Crystal & Symmetry & System & Method & Remark & Result \\
\hline
Y$_4$ZnC$_2$Bi & P-6m2, #187 & - & DFT (LDA) & doubtful: it includes the strain energy of another functional's geometry & ΔH$_f$ -0.44 eV atom⁻¹ \\
Sc$_6$Sn$_2$S & P-3m1, #164 & - & DFT-r2SCAN & - & ΔH$_f$ -0.83 eV atom⁻¹ \\
anti-CdI2-type Ti2O & P-3m1 & As substituting for Ti, 1 in 18 & SevenNet-0 (machine-learned potential) & - & substitutional energy 1.60 eV \\
Ti$_3$Ni$_2$Au$_3$ & P-62m, #189 & scandium-for-titanium substitution, 1 of 9 replaced & DFT-PBEsol & - & substitutional energy -0.60 eV \\